crystal; system; theory; quadrupole coupling eQVzz/h of ²⁷Al [MHz]; net spin on the atom (in its Voronoi cell) [electrons]
w-aluminum nitride; Cd_Al center, charge 0, spin 1/2, about C3v symmetry, nucleus: Al with 4 N at 1.89 to 1.92 Å, 7.14 Å from the atom with the most spin; r²SCAN on HSE06 geometries; 2.29; 0.002